Computed values

When Ba<sub>2</sub>PbTiO<sub>6</sub> (Pmm2, #25) (-3.6% uniaxial strain along [100]) is calculated with revTPSS (remark: doubtful), the hole mass (harmonic mean over directions) is 2.187 m_e.
When GeSi3 (R3m) (at 2 GPa) is calculated with Tersoff (force field), the volume is 20 Å³ per atom.
We ran DFT (LDA) on ordered RbIn<sub>0.5</sub>Ga<sub>0.5</sub>Se<sub>2</sub> (I-42m, #121) and found that its calculated band gap is 1.9 eV.
We ran DFT-PBE on cubic perovskite BaMoO<sub>3</sub> (Pm-3m, #221) and found that its Poisson's ratio (Hill average) is 0.275, its longitudinal speed of sound in a polycrystal is 6.574 km/s, its transverse speed of sound in a polycrystal is 3.665 km/s and its elastic Debye temperature is 511.0 K.